{"formula": "copper (Cu)", "sg": "Fm-3m, no. 225", "case": "solute element Au at the (111)-oriented free surface, Au adatom attached to the close-packed B-type step (triangular microfacet) of unreconstructed vicinal (332), terrace width 11.7 Å, one Au per 7.6 Å of step", "xc": "PBEsol", "remark": "converged only to about 0.04 eV", "change in the work function from the clean surface's [eV]": 0.05}